Ti5Si3 (space group P63/mcm), Ta on Si's site
functional: r2SCAN meta-GGA
magnetic moment of Ta: 0.0 μB
relaxation volume: 8.0 Å³
shortest Ta-Ti distance: 2.63 Å
shortest Ta-Si distance: 2.81 Å

cubic RuAl (space group Pm-3m, no. 221), Ta_Ru at the unstable stacking fault (USF) of the [001](110) slip system
functional: r2SCAN meta-GGA
remark: this method probably overstates the magnetism
magnetic moment of Ta (on the site nearest the fault plane): 0.01 μB
magnetic moment of Ta (far from the fault): 0.00 μB

tetragonal MoSi₂ (space group I4/mmm, no. 139), migration of the tantalum interstitial
functional: r2SCAN meta-GGA
magnetic moment of Ta (at the transition state): 0.0 μB
relaxation volume (at the transition state): 32.3 Å³
shortest Ta-Si distance (at the transition state): 2.29 Å
shortest Ta-Mo distance (at the transition state): 2.51 Å

tetragonal Ti₂N (space group P4₂/mnm, no. 136), vacancy-assisted tantalum migration, substituting for Ti, as a complex with a vacant Ti site
functional: r2SCAN meta-GGA
magnetic moment of Ta (at the transition state): 0.0 μB
relaxation volume (at the transition state): -0.5 Å³
shortest Ta-N distance (at the transition state): 2.01 Å
shortest Ta-Ti distance (at the transition state): 2.57 Å